Simulation summary

## the aqueous cleavage of the Si-N bond of SiF3-NHSiH3 (a cluster model of silicon nitride) by HF2⁻, 2 further explicit waters, etchant at 1 mol/L, associative path
LC-ωPBE-D3(BJ)/SMD//B3LYP-D4 results
remark: this method missed its lab check; a deeper minimum may come first, from which it would be higher; ωB97M-V's Si-N barriers are far below those from measured etch rates
Δ‡G at 25 °C (greatest increase from the reactants or any preceding local minimum): 34.4 kJ mol⁻¹
log10 of the Eyring rate constant per bond (s⁻¹) at 25 °C and 1 M etchant: 6.8

## cubic Ta (space group No. 229), Br bound to a monovacancy, vacancies in equilibrium, under 1 bar each of HBr and H2, if no compound forms
PBEsol on rescaled r2SCAN geometries results
remark: not checked against measurements
log₁₀ ceq (dissolved Br atoms per host atom, T = 100 °C): -35.9
log₁₀ ceq (dissolved Br atoms per host atom, T = 400 °C): -21.4
log₁₀ ceq (dissolved Br atoms per host atom, T = 800 °C): -14.6